First-principles data

tetragonal ZrCuGeAs (P4/nmm), r²SCAN geometry by r2SCAN + Boltzmann transport with a constant mean free path (remark: this method missed its lab check; a component's sign depends on the scattering that is assumed; the bands' parts of the mean Hall coefficient nearly cancel, so unequal scattering could change even its sign; so anisotropic that a polycrystal's value can lie far from the mean) => ordinary RH (B ∥ a, B → 0, 295 K) -17.6 ×10⁻¹⁰ m³/C, low-field ordinary Hall coeff. (295 K, B ∥ c, n-type negative) -0.741 ×10⁻¹⁰ m³/C, direction-averaged initial slope dρ_H/dB of the ordinary Hall resistivity at 295 K (negative if electron-like) -12.0 ×10⁻¹⁰ m³/C
an O vacancy with added 2 H near the interface of amorphous Al2O3 on amorphous InGa3Zn2O8, 4.9 Å into the amorphous InGa3Zn2O8 from interface 1 by DFT-HSE06 (remark: one site in one model; the passivant doesn't stay bonded at the defect) => net spin moment, q = +2 0.00 μB
orthorhombic HfP2 (Pnma), structure optimized with r2SCAN, axes chosen so that c > a > b by DFT-r2SCAN => resistivity–mean free path product for transport along a, constant-λ approximation 41.7 ×10⁻¹⁶ Ω m², ρ₀λ product along b (constant mean free path approximation) 59.5 ×10⁻¹⁶ Ω m², (ρ₀λ)_c, constant mean free path 108 ×10⁻¹⁶ Ω m², ρλ product (constant mean free path, from the direction-averaged conductivity) 59.9 ×10⁻¹⁶ Ω m²
gas-phase reaction [Ta(OEt)5]2 → 2 Ta(OEt)5 by a collision-limit estimate on PBE0-D3(BJ) (remark: not checked against measurements) => log₁₀ of the upper-bound high-pressure-limit rate coefficient in s⁻¹ at 200 °C 5.3, log₁₀ of the upper-bound high-pressure-limit rate coefficient in s⁻¹ at 300 °C 8.1, log₁₀ of the upper-bound high-pressure-limit rate coefficient in s⁻¹ at 400 °C 10.1
wurtzite ZnO (P63mc), N on O's site next to a vacancy of O, in its lowest form at each charge by DFT-HSE06 (remark: not checked against measurements) => E_f(strained) − E_f(unstrained) for q = -1 at EF = E_VBM, hydrostatic ΔV/V0 = -1.5% -98 meV, E_f(strained) − E_f(unstrained) for q = -1 at EF = E_VBM, hydrostatic ΔV/V0 = +1.5% 73 meV, strain-induced shift in formation energy under -2% in-plane biaxial strain on (001), q = -1, EF = E_VBM -205 meV, strain-induced shift in formation energy under +2% in-plane biaxial strain on (001), q = -1, EF = E_VBM 130 meV, formation enthalpy change of the defect in charge state -1 with uniaxial loading along [100] to -1% strain, preferred orientation, Fermi energy at the valence-band edge -48 meV, formation enthalpy change of the defect in charge state -1 with uniaxial loading along [100] to +1% strain, preferred orientation, Fermi energy at the valence-band edge 5 meV
non-crystalline InGaZnO4 formed by cooling at 3 kelvin per picosecond, Ga atom (neighbours O at 1.83, 1.86, 1.87 and 1.90 Å; nearest metal Zn at 3.16 Å; 2.92 Å from the defect) at interstitial H (charge +1; as a hydroxyl; nearest metals Ga at 2.4 Å, In at 2.6 Å, Zn at 2.7 Å, Zn at 2.7 Å and Ga at 2.9 Å) by DFT-r2SCAN (remark: not checked against measurements; a learned potential made the glass; without the cell's charged background, about 0.2 eV higher per unit of positive charge; with the core hole its sign may differ) => Ga 1s binding energy shift in the initial-state approximation, relative to the Ga mean in the pristine film 0.08 eV, initial-state chemical shift of the Ga 1s XPS binding energy from the same atom's defect-free value -0.57 eV
trigonal Pt2Al3 (P-3m1), migration of a lattice Al atom into a neighboring V_Al site, 2.87 Å hop from the Al 2d site to a symmetry-equivalent site, Δr = (0.33, 0.67, -0.29) in fractional coordinates by PBEsol + a wind-force scattering model (remark: the same calculation in r2SCAN missed its lab check; its sign is often wrong in transition metals) => electron-wind coefficient K = Z*_wind ρ for current along the jump (negative for a push along the electron flow) -72 micro-ohm cm
isolated neutral Rb–Bi atom pair, different orbitals for different spins, lowest state found by scalar-relativistic ωB97M-V (remark: unlike r2SCAN's) => difference between the numbers of majority- and minority-spin electrons at 2.4 Å 0.00
bare W(110) surface, H2 adsorbed on a full inhibitor layer of benzaldehyde (bound by benzaldehyde → C7H5O* + ½ H2; 2.0 per nm²), 1.48 nm² periodic slab model by r2SCAN+rVV10 => minimum interatomic distance between H of the adsorbed molecule and O of the substrate surface 2.73 Å, net Bader charge on the adsorbed molecule -0.01 e
OH substituting for N in freestanding monolayer h-BN by rev-vdW-DF2 (remark: not checked against measurements) => formation energy when neutral (from O2 gas, H2 gas and N2 gas) -0.63 eV
SiH(NMe2)3 adsorbed on hydroxylated anatase TiO2(001), with 4.7 terminal OH per nm², molecular adsorption, coverage 0.78 nm⁻² by RPBE-D3//r2SCAN+rVV10 (remark: not checked against measurements; the real surface's reconstruction is left out; at best metastable, as a reacted form is lower in r2SCAN+rVV10) => E_ads (negative for stable adsorption) -1.01 eV
L10 PdCd, J ∥ [1-10] on (111), single crystal, Fuchs-Sondheimer-type diffuse surfaces with p = 0 by r2SCAN + a Boltzmann size-effect model (remark: not checked against measurements; its bulk resistivity comes from a calculation that missed its lab check) => thin-film resistivity at 295 K and 5 nm thickness 16.6 micro-ohm cm, thin-film resistivity at 295 K and 10 nm thickness 10.8 micro-ohm cm, thin-film resistivity at 295 K and 20 nm thickness 7.54 micro-ohm cm
amorphous SiO2 surface bearing 4.1 OH groups per nm², reaction O-H* + MoO2Cl2 → O-MoO2Cl* + HCl at a full inhibitor layer of trimethoxy(propyl)silane (bound by Si(nPr)(OMe)3 + H* → SiC5H13O2* + CH4O; 2.8 per nm²), less one molecule per cell,, 1.45 nm² periodic slab model by HSE06-D3(BJ)//r2SCAN+rVV10 (remark: not checked against measurements; one patch of a glass that a learned potential made; the slab has a lower form) => apparent barrier (transition state vs. separated reactants) 0.01 eV, barrier height measured from the adsorbed state 0.90 eV, E(adsorbed products) − E(separated reactants) -0.72 eV, energy of the separated products relative to the separated reactants -0.33 eV
short-circuited NbN(111)/Al0.75Y0.25N(0001)/NbN(111) capacitor with a wurtzite film and Nb-terminated electrodes, film thickness 8 cation planes, less abundant cation ordered in zigzag chains, rock-salt-structured NbN strained in-plane to match the film, atomically sharp interfaces, single-domain state by r2SCAN+rVV10 (remark: not checked against measurements; the electrode is strained by up to 7.4%; an electrode reconstructed) => internal electric field along the film normal (positive along the polarization) 1.7 MV/cm
an O vacancy near the interface of amorphous ZrO2 on amorphous Al2O3, 5.6 Å into the amorphous ZrO2 from interface 2, at a site bonded to 3 Zr by HISS (remark: one site in one model; a nearby site is lower; a lower state of another sort isn't counted; the same calculation in HSE06 missed its lab check) => (+1/0) charge transition level above the a-ZrO2 VBM 4.35 eV
HfCl2(NH2)⁻ formation by gas-phase elimination of atomic Cl from HfCl3(NH2)⁻ by ωB97M-V//ωB97X-D3(BJ) (remark: not checked against measurements) => fragmentation energy at 0 K 5.02 eV
the gas-phase reaction W(NMe2)6 + NH3 → W(NH2)(NMe2)5 + HNMe2 by transition-state theory on ωB97M(2)//PBE0-D3(BJ) (remark: not checked against measurements; the barrier from the reactants' complex may be much higher) => log10(k_obs/s⁻¹) under pseudo-first-order conditions, 100 Pa co-reactant, 200 °C -26.6, log10(k_obs/s⁻¹) under pseudo-first-order conditions, 100 Pa co-reactant, 300 °C -21.6, log10(k_obs/s⁻¹) under pseudo-first-order conditions, 100 Pa co-reactant, 400 °C -18.1
[RuF(OH)(H2O)4]²⁺(aq), S = 1 state in an octahedral environment by B3LYP-D4/C-PCM with 12 explicit outer waters => average ruthenium–fluorine bond length 1.919 Å, ⟨r(Ru–OOH)⟩ 1.862 Å, average Ru–OH₂ bond length 2.044 Å, number of H-bonds donated by the solute to the outer waters 9, count of accepted hydrogen bonds from outer-sphere water 1
perovskite SrTiO3:Ca (4 Ca_Sr per 8 f.u.), (110) layer, ε_biaxial = -2%, one quasi-random configuration, SG Pm, pseudocubic setting with a ≤ b by DFT (LDA) (remark: not checked against measurements; the perovskite cell's tilts and polarity may come from its cation order; for one orientation of the dopants; omits the quantum motion that keeps real SrTiO3 non-polar; includes local shifts around the defects) => mean polar off-centring of titanium along the a axis 0.013 Å, average Ti polar off-centering along b 0.123 Å, c component of the average Ti polar displacement 0.000 Å
amorphous ZrO2, reaction Zr-O + H2O → Zr-OH + H-O of one molecule with one Zr-O bond, at one 2.05 Å bond picked as typical, with the attacked Zr bonded to 7 O, and the leaving O to 3 Zr at angles of 98° and 140° to the bond by r2SCAN+rVV10 (remark: not checked against measurements; a learned potential made the glass; other bonds change too; the search is unsure in glasses with a metal) => ΔE(free molecule + empty glass → pre-reaction complex) 1.42 eV
amorphous 5:1:3 indium-gallium-zinc oxide, O atom (of a hydroxyl; neighbours Zn at 2.25 Å (which has 5 O), In at 2.33 Å (6 O), In at 2.48 Å (5 O); H at 0.969 Å; 0.97 Å from the defect) at interstitial H (charge +1; as a hydroxyl; nearest metals Zn at 2.6 Å, In at 2.8 Å, Zn at 2.8 Å, In at 2.9 Å and Ga at 3.0 Å), spectral broadening 1 eV, measured ZnO peak used as the energy calibration standard by r2SCAN with a full core hole (remark: not checked against measurements; a learned potential made the glass; includes a lasting rearrangement of the glass) => σ_peak (O K-edge absorption, 1st of 3 peaks) 1.42 Mb, O K-edge XAS peak cross-section (peak 2 of 3) 0.77 Mb, O K-edge absorption cross section at the 3rd of 3 peaks 0.44 Mb
the gas-phase reaction Sn(NEtMe)2 → Sn(NHMe)(NEtMe) + C2H4 by PBE0-D3(BJ) => transition-state imaginary wavenumber (magnitude) 1096 cm⁻¹, C-H distance of the breaking bond at the TS 1.686 Å, N-C distance of the breaking bond at the TS 1.529 Å, transition-state N-H bond length (bond being formed) 1.159 Å
elementary step CHF2* + * → CF2* + H* on Rh(111) by rev-vdW-DF2 => length of the breaking C-H bond in the transition state 1.35 Å, modulus of the imaginary harmonic frequency of the transition structure on a rigid slab 174 cm⁻¹, net Bader charge of the adsorbate at the transition state -0.27 e, ZPE correction to the forward barrier -0.12 eV
gaseous Ge(SMe)4, name: tetrakis(methanethiolato)germane by B2GP-PLYP-D3(BJ)//ωB97X-D3(BJ) (remark: not checked against measurements) => IP_vert 8.79 eV, IE_ad 8.12 eV, adiabatic electron affinity (EA_a) 0.54 eV, vertical electron detachment energy of the anion 1.92 eV
O vacancy with added NH near the interface of amorphous Al2O3 on bixbyite In2O3(001), 0.0 Å from interface 1, on the bixbyite In2O3 side by HISS (remark: one site in one model; shallow levels aren't counted) => stable charge state with the Fermi level at the valence band maximum of bixbyite In2O3 2 e, net charge of the most stable defect state when EF coincides with EC of bixbyite In2O3 0.00 e
free-standing 2H-MoSe2 ML with W at one Mo site and an H atom adsorbed beside it by DFT-HSE06 (remark: the same atoms are lower as another defect; such sites, shapes and spins missed their lab check) => net magnetic moment from spin at q = +1 0.0 μB, nearest-neighbor distance of the W atom (to Se) in the +1 charge state 2.52 Å, net atomic charge of W from Bader analysis, charge state +1 1.20 e, nearest-neighbor distance of the H atom (to Se) in the +1 charge state 1.71 Å, out-of-plane height of H above the monolayer's outer atomic plane in the +1 charge state 0.15 Å, net atomic charge of H from Bader analysis, charge state +1 -0.05 e
Si, Zn–Ge defect pair (Zn_Si–Ge_Si), charge 0, spin 1, about Cs symmetry, nucleus: Zn with 3 Si at 2.33 to 2.44 Å and 1 Ge at 2.50 Å, part of the defect, 2.5 Å from the atom with the most spin by r2SCAN on HSE06 geometries (remark: the ground state is unsure; the isotropic part lacks core polarization) => ⁶⁷Zn isotropic hyperfine interaction A_iso -13.2 MHz, ⁶⁷Zn dipolar hyperfine coupling T (A∥ = a_iso + 2T) -4.37 MHz
the gas-phase reaction VO(OMe)3 → VO(OMe)2 + OMe by PBE0-D3(BJ) (remark: not checked against measurements) => bond dissociation enthalpy (BDE) at 298 K 334.7 kJ/mol, entropy of reaction at 298 K and 1 bar 183 J/(mol K)
gas-phase dissociation AlCl(NMe2) → Al(NMe2) + Cl by B2GP-PLYP-D3(BJ)//ωB97X-D3(BJ) (remark: not checked against measurements) => bond dissociation energy (BDE) at 0 K 3.33 eV
monoclinic HfO2, substitutional As impurity at the O site, O site with Hf coordination number 3 and average bond distance 2.08 Å, supercell moment 1 μB for charge 0, 0 μB for charge -1 by HISS (remark: one charge is never the lowest (negative U); the host also self-traps holes; such values missed their lab check) => luminescence band width at 0 K for capture of a hole by the defect with charge -1 0.50 eV
the reaction SiHOC(CH3)(CHC(CH3)(O))* → acac* + SiH* on Ru/Si-terminated CsCl-type RuSi(110), acac: acetylacetonate by optB88-vdW//rev-vdW-DF2 (remark: the same calculation in rev-vdW-DF2 missed its lab check; close to its periodic image, so may depend on the cell's size) => activation barrier relative to the adsorbed reactant 0.81 eV
the gas-phase ligand exchange IrF6 + BCl3 → IrClF5 + BCl2F by PBE0-D3(BJ)//ωB97X-D3(BJ) (remark: not checked against measurements; strong spin-orbit coupling is left out) => heat of reaction ΔH at 298 K -95.2 kJ/mol